First-principles data

La2W2O9 [P-1], at 600 K by r²SCAN => lattice thermal conductivity (k$_{L}$) 1.3 W/(m K), k$_{L}$ (no isotope scattering) 1.3 W/(m K), lattice thermal conductivity including grain-boundary scattering (100 nm grains) 1.2 W/(m K), thermal diffusivity α (lattice only) 0.45 mm²/s, heat capacity at constant volume (C$_{v}$) 2.82 MJ/(m³ K), heat-capacity-weighted anharmonic phonon linewidth as a percentage of frequency 6.5
tetragonal AuInSe$_{2}$ (gold indium selenide) [P4$_{2}$/m, #84], at 300 K by r2SCAN+rVV10 => κ$_{lat}$ (a axis) 0.66 W/(m K), b-direction phonon thermal conductivity k$_{ph}$ 0.66 W/(m K), c-axis lattice thermal conductivity 1.9 W/(m K)
Ba2Ca(BO3)2 [R-3m], at 300 K by r²SCAN => lattice thermal conductivity (k$_{L}$) 1.2 W/(m K), k$_{L}$ (no isotope scattering) 1.2 W/(m K), lattice thermal conductivity including grain-boundary scattering (100 nm grains) 1.2 W/(m K), thermal diffusivity α (lattice only) 0.58 mm²/s, heat capacity at constant volume (C$_{v}$) 2.10 MJ/(m³ K), heat-capacity-weighted anharmonic phonon linewidth as a percentage of frequency 7.8
orthorhombic CaTiN$_{2}$ (calcium titanium nitride) [Pmmn, #59], at 600 K by r²SCAN => κ$_{lat}$ (a axis) 3.8 W/(m K), b-direction phonon thermal conductivity k$_{ph}$ 4.9 W/(m K), c-axis lattice thermal conductivity 3.8 W/(m K)
orthorhombic ordered Mg$_{0.75}$Zn$_{0.25}$O [Pmmm, #47], at 300 K by r²SCAN => κ$_{lat}$ (a axis) 22 W/(m K), b-direction phonon thermal conductivity k$_{ph}$ 18 W/(m K), c-axis lattice thermal conductivity 17 W/(m K)
inverse spinel NiMn$_{2}$O$_{4}$ [Imma, #74], at 600 K by r2SCAN+U => lattice thermal conductivity (k$_{L}$) 8.9 W/(m K), k$_{L}$ (no isotope scattering) 8.9 W/(m K), lattice thermal conductivity including grain-boundary scattering (100 nm grains) 6.2 W/(m K), thermal diffusivity α (lattice only) 2.5 mm²/s, heat capacity at constant volume (C$_{v}$) 3.63 MJ/(m³ K), heat-capacity-weighted anharmonic phonon linewidth as a percentage of frequency 2.1
FeNbO3F [P21/m], at 300 K by r2SCAN+U => κ$_{lat}$ (a axis) 2.3 W/(m K), b-direction phonon thermal conductivity k$_{ph}$ 3.0 W/(m K), c-axis lattice thermal conductivity 3.4 W/(m K)
MgGaAlO4 [P4122], at 600 K by r²SCAN => lattice thermal conductivity (k$_{L}$) 17 W/(m K), k$_{L}$ (no isotope scattering) 17 W/(m K), lattice thermal conductivity including grain-boundary scattering (100 nm grains) 10 W/(m K), thermal diffusivity α (lattice only) 4.3 mm²/s, heat capacity at constant volume (C$_{v}$) 3.87 MJ/(m³ K), heat-capacity-weighted anharmonic phonon linewidth as a percentage of frequency 1.6